Computed values

CaNb2Ir2 [I4/mmm], Sc substituting for Nb, 1 in 10 by r2SCAN => substitution energy -0.95 eV
Ba3SrNb2O9 [P-3m1], Si substituting for O (6-fold site), 1 in 18 by r²SCAN+D3(BJ) => substitution energy 8.93 eV
Ba2GeSe4 [P21/m, #11], P on the Se site (site 2 of 3), substituted fraction x = 1/16 by optB88-vdW (remark: doubtful: it includes the strain energy of another functional's geometry) => substitution energy 2.21 eV
α-VSr2O4, Mo on the vanadium site, substituted fraction x = 1/5 by PBEsol => substitution energy 1.78 eV
HfLaBa2O6 [C2/m, #12], Nb on the Hf site, substituted fraction x = 1/4 by TM (remark: doubtful: it includes the strain energy of another functional's geometry) => substitution energy -0.48 eV
InZnLaMg [F-43m, #216], Ga on the Zn site, substituted fraction x = 1/8 by r2SCAN (remark: doubtful: the k-mesh, or the interpolation on it, may be too coarse) => substitution energy -0.21 eV
MnAg2GeS4 [I-4, #82], P on the S site, substituted fraction x = 1/16 by r²SCAN+rVV10 => substitution energy 1.72 eV
Ti5Al11 [P4mm], Pb substituting for Al (site 7 of 7), 1 in 22 by r²SCAN+SOC => substitution energy 1.72 eV
IrPu2 [P31m, #157], Al on the Ir site (site 2 of 2), substituted fraction x = 1/9 by r2SCAN (remark: doubtful: it includes the strain energy of another functional's geometry) => substitution energy 1.32 eV
Bi6MoO12 [R-3], P substituting for O (next to 2 Bi), 1 in 24 by PBEsol => substitution energy 5.15 eV
NiRu2Mo [P4/mmm, #123], Co on the Ru site, substituted fraction x = 1/16 by PET-OMat-S (machine-learned potential) => substitution energy 0.06 eV
Ti2Pd3In [P-3m1], Sc substituting for Ti (next to 3 In, 8 Pd and 3 Ti), 1 in 12 by r2SCAN => substitution energy -0.95 eV